Calculated properties

Calculations on S$_2$Se$_4$SnTa$_2$ (#156) with rev-vdW-DF2 yield a formation energy per atom of -0.6 eV per atom. With r2SCAN, we obtain for Al$_6$AuNiPt$_2$ (#156) a formation energy per atom of -0.8 eV per atom. With PBEsol, we obtain for Ag$_3$Ba$_2$Se$_2$Te$_2$ (#139) a formation energy per atom of -0.7 eV per atom. Calculations on AsTe$_4$Ti (#10) with r2SCAN+D3(BJ) yield a formation energy per atom of -0.4 eV per atom. Calculations on AgAuCs$_6$S$_2$ (#187) with WC (remark: doubtful: it includes the strain energy of another functional's geometry) yield a formation energy per atom of -0.5 eV per atom. Calculations on PbCd2Se2Te (P3m1) with PET-OMAD-S (machine-learned potential) yield a formation energy per atom of -0.4 eV per atom. With r2SCAN, we obtain for Ga4Al2As3P3 (P3m1) a formation energy per atom of -0.5 eV per atom. With r2SCAN+rVV10, we obtain for HfNbPt$_2$Te$_8$ (#12) a formation energy per atom of -0.6 eV per atom. With MACE-MPA-0 (machine-learned potential), we obtain for Ti2TaAlIr4Ru8 (Fmm2) a formation energy per atom of -0.4 eV per atom. Calculations on C$_4$Hf$_2$TaV$_3$ (#164) with mBEEF yield a formation energy per atom of -0.5 eV per atom. With PBEsol+D3(BJ), we obtain for C$_{25}$H$_{23}$NO (#5) (remark: doubtful: it includes the strain energy of another functional's geometry) a formation energy per atom of -0.1 eV per atom. With LDA, we obtain for As$_4$S$_3$ (#166) (remark: doubtful: it includes the strain energy of another functional's geometry) a formation energy per atom of -0.2 eV per atom.